Calculations on Ta7Ir (No. 139) with GGA-PBEsol yield an energy of formation of -0.22 eV per atom.
Calculations on RhAl3 (No. 129) with PET-OMat-S (machine-learned potential) yield a shear modulus (Hill average) of 27.25 GPa, a Young's modulus (Hill average) of 75.48 GPa, an elastic constant C11 of 177.7 GPa, an elastic constant C12 of 57.80 GPa, an elastic constant C13 of 92.92 GPa and an elastic constant C33 of 143.6 GPa.
With r2SCAN meta-GGA, we obtain for NaCdAsO4 (No. 82) (on the lattice of NaZnAsO4) (remark: without LO-TO splitting) a top optical phonon of 821 cm⁻¹.
Calculations on SnSTe (No. 24) (-2% uniaxial strain along [100]) with GGA-PBEsol yield a volume of 32.6 Å³ per atom.